First-principles data

1. tetragonal Mn2 Si2 Y1 in I4/mmm, double counting: fixed, kelvin: 600: r²SCAN+DMFT at 600 K with a fixed double counting magnetic ions' share of the states at the poorer edge of the gap by DMFT, taken as 0 if there is no gap or a wide band sets it 0.00 %
2. orthorhombic Ca1 Ge1 N1 Ru2 in Cmcm: r2SCAN meta-GGA volume 15 Å³/atom
3. xanthiosite (Ni3(AsO4)2), double counting: following, bands: r2scan, kelvin: 600: r²SCAN+DMFT at 600 K share of one kind of magnetic ion in the states at the poorer edge of the gap by DMFT 0.00 %
4. NaClF4 in I4/mcm: r2SCAN meta-GGA shear modulus 19 GPa, Young's modulus 47 GPa
5. Cs2Ni3F8 in C2/m: r²SCAN+U bulk modulus 47 GPa
6. PdAg4Au7 in P-1: r2SCAN meta-GGA shear modulus 31 GPa, Young's modulus 87 GPa
7. orthorhombic Mg1 O3 V1 in Cmcm, transition: Curie: HSE06 fit to orders Curie-Weiss temperature by the fit to orders in HSE06 8 K
8. TaVO4 in I41md: r2SCAN meta-GGA computed band gap 0.5 eV
9. Heusler Co2FeIn in Fm-3m: r2SCAN meta-GGA net magnetic moment 1.4 μB/atom
10. Al2Ti7O15 in C2/m: r²SCAN+DMFT at 600 K with a fixed double counting, paramagnetic paramagnet's gap by DMFT 0.0 eV, instantaneous local moment by DMFT 1.28 μB, lasting local moment by DMFT 0.41 μB
11. orthorhombic Ga4 O7 Sn1 in Pmn21: r2SCAN meta-GGA bulk modulus 43 GPa
12. tetragonal Sb2 Si1 V4 in I4/mcm: r2SCAN meta-GGA computed band gap 0.0 eV
13. tetragonal Cu1 In3 Sb2 Te2 in P-4m2: HSE06 hybrid DFT computed band gap 0.5 eV
14. rhombohedral Cd1 S1 Se1 Zn1 in R3m: AFQMC on cohesion (against r²SCAN+rVV10) correction by AFQMC to the cohesive energy -0.13 eV per atom
15. trigonal Ga1 O3 Si1 in P-31m: r²SCAN, harmonic lowest optical phonon at Γ (negative if imaginary) by r2SCAN 190 cm⁻¹, highest phonon at Γ without the LO shift by r2SCAN 828 cm⁻¹, lowest phonon among the waves that double the cell (negative if imaginary) by r2SCAN 56 cm⁻¹, most imaginary phonon (negative, or 0 if there is none) by r2SCAN 0 cm⁻¹, top of the phonon spectrum by r2SCAN 943 cm⁻¹, mean phonon frequency by r2SCAN 489 cm⁻¹
16. orthorhombic Pd3 S1 in Cmcm: PBEsol+DMFT at 600 K with a fixed double counting, paramagnetic paramagnet's gap by DMFT 0.0 eV, mass enhancement by DMFT 1.09, electronic heat capacity coefficient γ by DMFT, per formula unit 2.0 mJ/(mol K²), largest instantaneous local moment along one axis by DMFT 0.77 μB, paramagnet's largest lasting local moment along one axis by DMFT 0.00 μB
17. orthorhombic S2 Se1 Y2 in Immm: HSE06 hybrid DFT computed band gap 2.8 eV
18. rhombohedral Ge1 Te1 Y2 in R-3m: r2SCAN meta-GGA density 5.65 g/cm³, energy above competing phases -34 meV/atom, cohesive energy 5.02 eV/atom, states at Fermi level 0.10 per eV per atom
19. tetragonal Cd1 Mg1 P4 Si2 in I-4: AFQMC on cohesion (against r²SCAN) correction by AFQMC to the cohesive energy 0.07 eV per atom
20. orthorhombic Ag1 Cu1 In2 S8 Sn2 in Imm2: r2SCAN meta-GGA computed band gap 0.8 eV
21. epsilon-Fe2N-type W2C: r2SCAN meta-GGA density 16.85 g/cm³, energy above competing phases 127 meV/atom, cohesive energy 7.84 eV/atom, states at Fermi level 0.54 per eV per atom; vs measured: W2C (hexagonal): cohesive energy 8.44 eV per atom (atomization energy from thermochemical data at 298 K); W2C (phase not stated): density 17.15 g/cm³ (given as specific gravity)
22. orthorhombic Ca1 Si1 Sr1 in Pnma: r²SCAN+rVV10 shear modulus 26 GPa, Young's modulus 63 GPa
23. monoclinic As2 Fe1 Ti3 in P21/m: r2SCAN meta-GGA volume 15 Å³/atom
24. orthorhombic Ca1 Mg1 Pd1 in Pnma: r2SCAN meta-GGA volume 22 Å³/atom
25. Zr5Te4 in I4/m: r²SCAN+rVV10 net magnetic moment 0.0 μB/atom
26. arsenopyrite-type RuSbS: G₀W₀@HSE06 with spin-orbit coupling inversion energy by G0W0 (negative if inverted) 1.74 eV, margin of the class by G0W0 1.74 eV
27. HgZnO2 in R-3m: AFQMC on cohesion (with the RPA's size correction) cohesive energy by AFQMC 2.83 eV per atom, share of the cohesive energy that comes from correlation 62 %
28. tetragonal Fe2B: r²SCAN, under hydrostatic pressure bulk modulus under hydrostatic pressure 230.8 GPa
29. orthorhombic Al1 Au2 Zr1(210) slab in Pmmn: r2SCAN meta-GGA work function 4.5 eV
30. MnFeB in C2/m, (110) surface: r2SCAN meta-GGA work function 4.8 eV
31. antifluorite Li2Te: r2SCAN meta-GGA net magnetic moment 0.0 μB/atom
32. tetragonal Co4 Sn6 Tc1 in I-42m: r2SCAN meta-GGA bulk modulus 113 GPa